HISS run on extra Si atom at an interstitial site near the SiO2/Si3N4 interface, 1.8 Å into the amorphous SiO2 from interface 1, bonded to 1 N + 2 O + 1 Si at charge +2, bonded to 2 O + 2 Si at charge 0 (remark: one site in one model; a metastable level in HSE06; includes a wider rearrangement of the stack; the defect moves or rebonds away from this site; the same calculation in HSE06 missed its lab check) finished: +1/0 trap level above the valence band edge of amorphous Si3N4 = 1.91 eV
TASK run on interstitial-type H defect near the boundary of non-crystalline Al2O3 on non-crystalline Si3N4, distance to interface 2 = 2.3 Å, in a-Si3N4, CN(N) = 1 at q = +1, CN(Si) = 1 at q = -1 (remark: one site in one model; the same calculation in HSE06 missed its lab check) finished: +1/-1 trap level above the valence band edge of amorphous Si3N4 = 1.83 eV